{"formula": "interstitial H in amorphous Ga-Zn oxide (Ga:Zn = 1:5)", "case": "mean over O sites bonded to 4 Zn", "xc": "DFT (r2SCAN)", "remark": "a learned potential made the glass; not checked against measurements", "energy relative to the average O site, charge +1 [eV]": -0.04}
{"formula": "TiF₃ adsorbed on Si-terminated TiSi₂(111) (Strukturbericht C54)", "xc": "detailed balance with unit sticking on r²SCAN+rVV10//rev-vdW-DF2", "remark": "the same calculation in rev-vdW-DF2 missed its lab check on binding energies", "log10(k_des/s⁻¹) at 200 °C": -1.7, "log10(k_des/s⁻¹) at 300 °C": 1.5, "log10(k_des/s⁻¹) at 400 °C": 3.6}
{"formula": "*N₂H₄ → *NH₂NH + *H on Ir(111) predosed with fluorine to 13.6 atoms nm⁻²", "case": "surface cell area 1.03 nm²", "xc": "optB88-vdW//rev-vdW-DF2", "remark": "the same calculation in rev-vdW-DF2 missed its lab check on clean surfaces' barriers", "activation barrier relative to the adsorbed reactant [eV]": 2.40, "activation barrier for the back reaction starting from separately adsorbed products [eV]": 1.18, "ΔE_TS relative to the clean surface (gas-phase reference for both) [eV]": -1.19}
{"formula": "the reaction SiClI* → SiI* + Cl* on Si-terminated CoSi2(111)", "xc": "r²SCAN+rVV10//rev-vdW-DF2", "remark": "the same calculation in rev-vdW-DF2 missed its lab check", "activation barrier relative to the adsorbed reactant [eV]": 0.75}
{"formula": "polar o-phase (Pca21) Hf₀.₅Zr₀.₅O₂ (010) film with 4 layers of metal ions and vacuum on both sides", "case": "c as the polar axis, Hf layers alternating with Zr layers, each surface carrying 2 adsorbed H₂O per 27 Å²", "xc": "r²SCAN+rVV10", "remark": "not checked against measurements", "energy above the monoclinic bulk (space group P21/c), with H₂O referenced to the free molecule at 0 K [meV per cation]": -2.3, "energy of the parent bulk crystal relative to the bulk monoclinic (P21/c) phase [meV per cation]": 38.7}
{"formula": "clean Cu(111)", "case": "C atom (in C5CrO5; bonded to O and Cr, and to Cu of the surface; one of 4 alike) of reacted Cr(CO)6 (split into C5CrO5 (on Cu) and CO (on Cu)), surface coverage 1.14 nm⁻²", "xc": "r²SCAN ΔSCF on r²SCAN+rVV10 geometries", "remark": "its lab check passed, but had no case like this; other products may be lower", "C 1s BE (vs. E_F, one-point calibration to experiment) [eV]": 285.99}
{"formula": "a-SiO₂ (4.1 OH/nm²)", "case": "reaction Mo(CO)6 → Mo(CO)5* + CO at a full inhibitor layer of HCOOH (bound by HCOOH + OH* → CHO2* + H2O; 4.1 per nm²), less one molecule per cell,, 1.45 nm² supercell", "xc": "optB88-vdW//r²SCAN+rVV10", "remark": "not checked against measurements; one patch of a glass that a learned potential made; the slab has a lower form", "transition-state energy relative to the separated reactants [eV]": 0.85, "activation energy E_a referenced to the adsorbed state [eV]": 1.90, "E_TS(inhibited) − E_TS(uninhibited), each at its best site [eV]": 0.71, "ΔE_r for forming the adsorbed products from the non-interacting reactants [eV]": 0.65, "reaction energy from the separated reactants to the separated products [eV]": 0.83}
{"formula": "the reaction BH3* → BH2* + H* on Rh(111) precovered with 4.0 Cl per nm²", "case": "1.01 nm² cell", "xc": "harmonic transition-state theory on r²SCAN+rVV10//rev-vdW-DF2", "remark": "the same calculation in rev-vdW-DF2 missed its lab check on clean surfaces' barriers; the slab's lower magnetic state isn't used", "log10 k_f(200 °C) in s⁻¹": 12.2, "log10 k_f(300 °C) in s⁻¹": 12.5, "log10 k_f(400 °C) in s⁻¹": 12.7, "log10(k_rev/s⁻¹) at 300 °C, per site at unit coverages": 11.7}
{"formula": "AlCl₃ on the unpassivated (111) face of bixbyite-phase Y₂O₃", "case": "adsorbed as the whole molecule, 0.52 per square nanometre", "xc": "r²SCAN+rVV10", "remark": "at best metastable, as a reacted form is lower in r2SCAN+rVV10", "surface deformation energy [eV]": 0.69, "distortion energy of the adsorbate, E_dist,ads [eV]": 1.03, "interaction energy of adsorbate and substrate frozen in their adsorbed geometries [eV]": -5.81, "ΔE_c,nl on adsorption (nonlocal dispersion term) [eV]": -0.34, "ΔZPE of adsorption [eV]": 0.04, "highest normal-mode wavenumber of the adsorbate in the harmonic approximation [cm⁻¹]": 780}
{"formula": "an O vacancy holding one H in amorphous In-Ga-Zn oxide (In:Ga:Zn = 1:4:1)", "case": "charge 0, with H bonded to Ga at 1.62 Å, Ga at 1.88 Å, and 2.54 Å from the nearest O", "xc": "DFT (r2SCAN)", "remark": "a learned potential made the glass", "H Bader charge [e]": -0.47}
{"formula": "the intermediate in the aqueous oxidation of the Si-Si bond of SiH2(OH)-SiH2F (a cluster model of silicon) by HO2⁻", "case": "3 further explicit waters, etchant at 1 mol/L, multistep oxidation; at this point: with the bond whole", "xc": "B3LYP-D4/C-PCM", "silicon–silicon separation along the bond to the leaving group [Å]": 2.366}
{"formula": "α-quartz GeO2", "sg": "P3121", "case": "P on O's site", "xc": "DD-RSH-CAM", "remark": "this method missed its lab check on levels", "emission bandwidth at room temperature for hole capture by a center of charge -1 [eV]": 0.65}
{"formula": "ordinary oxygen site in the vicinity of the interface of amorphous HfO₂ on amorphous In₂O₃", "case": "4.2 Å into the amorphous In2O3 from interface 2, total charge +1, reaction: O-H → H on another O, sought towards the channel's middle", "xc": "DFT (r2SCAN)", "remark": "one path at one site in one model; an end point may not be fully relaxed; may include a change elsewhere in the stack; the path dips below its end; the reactants have a lower arrangement; not checked against measurements", "energy difference between final and initial states, E_f − E_i [eV]": -0.09}
{"formula": "bare Ni(110) following hydrogen adsorption, 11.8 × 10¹⁴ cm⁻² H added", "case": "0.68 nm² surface cell", "xc": "r²SCAN+rVV10", "remark": "its electronic state is in doubt", "average Bader charge on added H atoms coordinated to 3 Ni [e]": -0.30, "d(H-Ni), mean for added H bonded to 3 Ni [Å]": 1.683}
{"formula": "breaking of the silicon–oxygen bond of SiF₃–OB(OH)₂, a molecular model of borosilicate glass, by solvent water with the aid of H₃PO₄", "case": "microsolvated by 3 extra waters, 1 mol/L etchant, associative route", "xc": "ωB97M-V/SMD//B3LYP-D4", "remark": "this method missed its lab check", "Gibbs free energy barrier at 25 °C (largest rise from the reactants or any preceding minimum) [kJ mol⁻¹]": 43.1, "log10 of the per-bond transition state theory rate in s⁻¹ at 25 °C in 1 M etchant": 5.2, "common logarithm of the per-bond second-order rate constant k_2 in L mol⁻¹ s⁻¹ (Eyring theory, 25 °C, infinite dilution)": 5.2}
{"formula": "wurtzite Al0.83Sc0.17N with Gd on 2.08% of the cation sites", "case": "stress-free, one quasi-random Al39Sc8GdN48 cell, uniform polarization reversal through the layered hexagonal structure", "xc": "r²SCAN+rVV10", "remark": "this method missed its lab check; real films switch at far lower fields", "E_c,int from the path's maximum slope, forward direction [MV/cm]": 21.3, "intrinsic E_c from the steepest slope of the path (backward) [MV/cm]": 21.5}